DFT results

Task: estimate the r2SCAN result for Sc3GeN2 (C2/m).
Answer: magnetic moment per atom 0.00 μ_B/atom

Q: What does r2SCAN give for a (311)-oriented surface of C15 GdNi2?
A: The WF is 3.37 eV.

Q: What does r2SCAN give for Ca2LaRh intermetallic (Cmcm)?
A: The λ⟨ω²⟩ is 20.7 meV² and the ω_log (r2SCAN, with any SOC correction) is 9.3 meV.

Task: estimate the G₀W₀@PBEsol result for Cr23C6-type Fe23C6.
Answer: electron lifetime at 2 eV (G0W0 on PBEsol) 2.8 fs, hot-electron inelastic scattering length at 2 eV by G0W0 starting from PBEsol 0.3 nm, hot-electron inelastic scattering length at 5 eV by G0W0 starting from PBEsol 0.3 nm, τ_h at 2 eV (G₀W₀, PBEsol starting point) 2.9 fs, PBEsol+G₀W₀ inelastic mean free path (IMFP) of 2 eV holes 0.2 nm and ratio of majority-spin to minority-spin electron inelastic mean free paths at 2 eV (G0W0 on PBEsol) 7.2

Q: What does r2SCAN give for Bi6IrO12 (R-3)?
A: The ρ_calc is 9.44 g/cm^3, the energy relative to the most stable decomposition products is 17 meV per atom and the atomisation energy per atom is 4.07 eV/atom.

Task: estimate the r2SCAN result for a (11-23)-oriented surface of Gd3YO6 (gadolinium yttrium oxide) (R-3).
Answer: surface energy 1.29 J/m2

Task: estimate the r2SCAN result for a (110)-oriented surface of BaGa4O7 (barium gallium oxide) (C2/c).
Answer: surface energy 1.07 J/m2

Task: estimate the HSE06, with r²SCAN's spin-orbit correction result for BiSeCl (Pnma).
Answer: theoretical photodiode band gap 1.89 eV

Task: estimate the r2SCAN result for a (10-11)-oriented surface of BaGa2O4 (barium gallium oxide) (P63).
Answer: surface energy 1.14 J/m2

Q: What does r²SCAN+rVV10, with independent particles give for Ag3GeTe4 (I-42m)?
A: The imaginary part of the film's refractive index at 248 nm is 1.73 and the film refractive index at 248 nm is 2.44.

Task: estimate the r2SCAN result for a (010)-oriented surface of BeB2 (beryllium boride) (Cmcm).
Answer: surface energy 1.29 J/m2

Task: estimate the r²SCAN+rVV10 result for LiInGe2O6 (Pbca).
Answer: average volume per atom 11.9 Å3/atom